Calculated properties

At the HSE06 level, germanium-site tin (Sn(Ge)) in α-quartz germanium dioxide shows a closest tin–oxygen distance, charge state +2 of 1.89 Å and a Sn off-site displacement, q = +2 of 0.41 Å.